| crystal | space group | functional | hole mass (harmonic mean over directions) [m_e] |
|---|---|---|---|
| PbCdPF | P4/nmm, no. 129 | LDA | 0.537 |